r²SCAN predicts that Sc$_{8}$GeAs$_{3}$Te$_{4}$ in R-3m (remark: metallic, and in good metals electrons carry most of the heat) has a bulk/shear modulus ratio of 1.51, a speed of longitudinal sound waves of 5.25 km s⁻¹, a shear-wave speed c$_{s}$ of 3.12 km s⁻¹, a mean acoustic wave velocity of 3.45 km s⁻¹, a Debye characteristic temperature of 361 K and a minimum lattice contribution to the thermal conductivity of 0.79 W/(m·K).
r²SCAN gives SrSiS$_{3}$ in C2/m a bulk/shear modulus ratio of 2.03, a speed of longitudinal sound waves of 4.57 km s⁻¹, a shear-wave speed c$_{s}$ of 2.49 km s⁻¹, a mean acoustic wave velocity of 2.78 km s⁻¹, a Debye characteristic temperature of 288 K and a minimum lattice contribution to the thermal conductivity of 0.64 W/(m·K).
r²SCAN predicts that the lanthanum germanide La$_{7}$Ge$_{3}$ in P6$_{3}$mc (remark: metallic, and in good metals electrons carry most of the heat) has a bulk/shear modulus ratio of 1.84, a speed of longitudinal sound waves of 3.46 km s⁻¹, a shear-wave speed c$_{s}$ of 1.94 km s⁻¹, a mean acoustic wave velocity of 2.16 km s⁻¹, a Debye characteristic temperature of 202 K and a minimum lattice contribution to the thermal conductivity of 0.40 W/(m·K).
r²SCAN predicts that SrAg$_{2}$ZnSn intermetallic in Imm2 (remark: metallic, and in good metals electrons carry most of the heat) has a bulk/shear modulus ratio of 3.13, a speed of longitudinal sound waves of 3.48 km s⁻¹, a shear-wave speed c$_{s}$ of 1.65 km s⁻¹, a mean acoustic wave velocity of 1.85 km s⁻¹, a Debye characteristic temperature of 193 K and a minimum lattice contribution to the thermal conductivity of 0.46 W/(m·K).